AlF3 in amorphous form, reaction Al* + 3 F* + 3 HCl(g) → Al vacancy + AlCl3(g) + 3 HF(g) at a top Al atom (originally bonded to 5 F), surface unit cell of 1.39 nm² | HSE06-D3(BJ)//r2SCAN+rVV10 (remark: r2SCAN+rVV10 missed its lab check on which materials etch; one site of one small amorphous model) | net reaction energy per atom removed: 4.40 eV
monoclinic ZrO2 (P21/c) alloyed with Al and V at 9.38% and 9.38% of the metal sites, respectively, zero external stress, random alloy modelled by one Zr26Al3V3O64 SQS | PBEsol (remark: not checked against measurements) | pseudocubic short-axis length: 5.083 Å | median of the three pseudocubic lattice parameters: 5.085 Å | largest pseudocubic lattice parameter: 5.336 Å